{"formula": "a-B-H-N (28 at.% H and 21 at.% N, balance B, 2.017 g/cm3)", "xc": "r2SCAN+rVV10", "remark": "a learned potential made the glass", "Cahill minimum lattice thermal conductivity at 300 K [W/(m·K)]": 1.9, "κ_min (Cahill-Pohl, high-T limit) [W/(m·K)]": 3.3, "longitudinal elastic wave speed [km/s]": 10.1, "vT [km/s]": 5.85}
{"formula": "glassy SiO₂-B₂O₃-P₂O₅ (19.1 mol% B₂O₃ and 12.5 mol% P₂O₅, balance SiO₂)", "xc": "r2SCAN+rVV10", "remark": "a learned potential made the glass", "Cahill minimum lattice thermal conductivity at 300 K [W/(m·K)]": 1.0, "κ_min (Cahill-Pohl, high-T limit) [W/(m·K)]": 1.1, "longitudinal elastic wave speed [km/s]": 5.30, "vT [km/s]": 3.19}